First-principles data

We ran rev-vdW-DF2 on trigonal TiZrHfSe$_6$ (P312) (biaxially strained by +1.5% in the (0001) plane) and found that its electronic density of states near the Fermi level (within about 0.2 eV) is 0.159 states/eV per atom, its strain-induced change in total energy is 3.798 meV/atom and its average in-plane stress (tensile positive) is 1.806 GPa.